Computed values

With r2SCAN+rVV10, we obtain for the band of the bend of OH bonded to three Al (mixed with the antisymmetric Al-O stretch of OH bonded to three Al; the lower in wavenumber of 2 such; 7 modes per cell) on chlorinated α-Al2O3(0001), with 5.1 terminal Cl and 5.1 bridging OH per nm² (lateral cell size 1.4 nm²) (remark: not checked against measurements; less sure, as it couples to atoms that were held) an IR intensity per cell with the field normal to the surface of 190 km/mol.

Calculations on a Zn atom (neighbours O at 2.05, 2.10, 2.12 and 2.14 Å; H at 1.74 Å; nearest metal Ga at 2.87 Å; 1.74 Å from the defect) at interstitial H (charge -1; as H on metal; nearest metals Zn at 1.7 Å, Zn at 2.0 Å, In at 2.4 Å, In at 2.8 Å and Ga at 3.6 Å) in a-In–Ga–Zn–O with cation ratio In:Ga:Zn = 2:3:1 with HSE06 ΔSCF on r2SCAN geometries (remark: not checked against measurements; a learned potential made the glass; usually not the lowest form at this charge; includes a lasting rearrangement of the glass; without the cell's charged background, about 0.2 eV higher per unit of positive charge) yield a Zn 2p core-level shift (CLS) from the mean Zn binding energy in the pristine film of -0.18 eV.

With HSE06+D3(BJ)//r2SCAN+rVV10, we obtain for the α-MoO₃(010)-supported Co_6 cluster (bare support) (best structure from the search, no reaction with the substrate) (remark: the same calculation in r2SCAN+rVV10 missed its lab check; an atom lies within the surface; the program warned about an electronic state; the flat form isn't level) a mean adsorption energy per atom relative to free atoms (positive = exothermic) of 2.81 eV and an E_4 + E_2 − EN (adsorbed clusters, N the total number of atoms) of -1.02 eV.

Calculations on the reaction AlH(Me-amd)* → Al(Me-amd)* + H* on Cu(111) (Me-amd: N,N'-dimethylacetamidinate) with rev-vdW-DF2 (remark: this method puts whole depositions too far uphill) yield a ΔE of reaction with adsorbates at infinite separation of -0.08 eV.

With r2SCAN, we obtain for an O atom (bonded to 3 Ga; 2.78 Å from the defect) at an O vacancy holding one H (charge +1; as H on metal; the missing O was bonded to 1 In and 2 Ga; nearest metals Ga at 2.1 Å, In at 2.5 Å, Ga at 2.6 Å, Ga at 3.2 Å and Ga at 3.4 Å) in a-In–Ga–Zn–O with cation ratio In:Ga:Zn = 1:4:1 (remark: not checked against measurements; a learned potential made the glass; without the cell's charged background, about 0.2 eV higher per unit of positive charge; with the core hole its sign may differ) an initial-state ΔBE(O 1s) vs. the O mean in the defect-free film of -0.24 eV and an O 1s binding energy shift without final-state effects, relative to the same atom in the absence of the defect of 0.12 eV.

With r2SCAN+rVV10//rev-vdW-DF2, we obtain for the reaction Ir(MeCp)(cod)* → Ir(MeCp)* + cod* on Ir(211) precovered with 1.1 (MeCp) per nm² (1.82 nm² cell, cod: 1,5-cyclooctadiene) (remark: the same calculation in rev-vdW-DF2 missed its lab check on clean surfaces' barriers; DFT didn't follow the whole path; it binds differently on the clean surface; the clean surface's value is doubtful) a change in apparent activation energy relative to the clean surface, both measured from the gas phase of 0.75 eV.

Calculations on interstitial H (charge -1; 4.5 Å into the monoclinic HfO2 from the interface; nearest its centre are H at 0.0 Å, Hf at 2.0 Å and O at 2.1 Å) in a stack of monoclinic HfO2(001) on amorphous SiO2 with PBEsol on HSE06 geometries (remark: atoms' shifts narrowly missed their lab check; one small model of the interface) yield a defect-induced initial-state O 1s core-level shift for one atom 3.8 Å from the defect center of -0.18 eV.

With r2SCAN+rVV10, we obtain for the band of the scissor of NH2 bonded to Hf and Si (3 modes per cell) at the reacting site before the step N-HfCl3* + N2H4 → N-HfCl2(NHNH2)* + HCl (earlier: HfCl4 binds at N-H and loses Cl as HCl) on β-Si3N4(0001) with 6.0 NH2 and 6.0 NH per nm² (1.5 nm² cell) (remark: not checked against measurements) an IR intensity per cell with the field normal to the surface of 31 km/mol.

With PBEsol + non-self-consistent spin-orbit coupling on rescaled r2SCAN geometries, we obtain for a free-standing 1.43 nm thick (001) film of Ru2Al3 in I4/mmm (10 atomic layers, both faces Al-terminated and cut 1.26 Å above the next Ru layer, 300 K, current along [110]) (remark: not checked against measurements) a ballistic conductance per unit width of 8.92 G₀/nm, a specific ballistic conductance Gb/A of 0.484 ×10¹⁵ S/m², a ballistic conductance per unit area normalised by its bulk value of 0.949 and a ratio of electrical conductivity to that of the bulk for a common constant relaxation time of 1.12.

With RPBE on r2SCAN geometries, we obtain for the point defect Bi_Ta in cubic tantalum carbide (TaC) in #225 (rich limits from the elemental reference phases or the onset of spontaneous vacancy formation, neglecting secondary compound phases) (remark: not checked against measurements) a defect formation energy of dissolved Bi, Ta-rich chemical potentials, bulk Bi reference of 6.76 eV and a defect formation energy of dissolved Bi, C-rich chemical potentials, bulk Bi reference of 6.34 eV.

With r2SCAN+rVV10, we obtain for hexafluorobutadiene adsorbed on Ge(100)-(2×1), with one Cl on each dimer atom (undissociated, 0.78 molecules/nm²) a net Bader charge of the adsorbate of 0.00 e and an adsorption-induced change in vacuum level, ΔE_vac of -0.06 eV.

With PBEsol on HSE06 geometries, we obtain for the N_O-S_O associate in low quartz (silica) (charge 0, spin 1/2, about C1 symmetry, nucleus: S with 2 Si at 2.09 Å, part of the defect, 2.78 Å from the atom with the most spin) a ³³S nuclear quadrupole coupling constant of -14.4 MHz and a Voronoi spin population of the atom of 0.231 electrons.

With rev-vdW-DF2//r2SCAN+rVV10, we obtain for the etch step *OH + *OH → *O + H2O(g) (H2O forming from OH and a neighbouring OH; once the site has reacted with 2 HBr) on clean bixbyite In₂O₃(111) surface (periodic slab with a lateral area of 1.78 nm²) (remark: not checked against measurements; a better way to the gas may need less; the initial surface may have a lower form) a maximum energy increase from any state to any later state along the reaction path, counting desorption of 2.46 eV.

With HSE06 ΔSCF on r2SCAN+rVV10 geometries, we obtain for a C atom (bonded to H, 2 C and Hf; one of 5 alike) of intact adsorbed HfCp(NMe2)3 on fluorinated (001) surface of monoclinic HfO₂ with a bridging F coverage of 7.6 nm⁻² (at a coverage of 0.95/nm²) (remark: not checked against measurements; one of several forms of this termination; the surface is metastable, as it has a lower form) a C 1s BE shift from gas-phase CpHf(NMe2)3 (reference atom: C bonded to H, 2 C and Hf) of 0.16 eV.

With r2SCAN, we obtain for fcc Rh symmetric tilt Σ5 (310)/[001] GB with Nb solute (solute concentration at the boundary of 1 atom/0.91 nm²) (remark: this method missed its lab check) a minimum segregation energy over all sites, relative to a substitutional site in bulk Rh (negative if bound) of -0.23 eV.

With r2SCAN on r2SCAN+rVV10 geometries, we obtain for a free-standing (101) film of 3 cation layers cut from tetragonal (P42/nmc) Hf0.5Zr0.5O2 (indexed on a 3.6 × 3.6 × 5.2 Å cell, Hf and Zr in alternate planes, with 4 × (O replaced by 2 F) on each face per 45 Å² cell) (remark: not checked against measurements; the bare film is only metastable; it may have no barrier to the lower form; only metastable) a substitution energy per O replaced with 2 F, relative to the clean slab, with HF as reactant and H₂O as by-product (negative if exothermic) of -1.471 eV.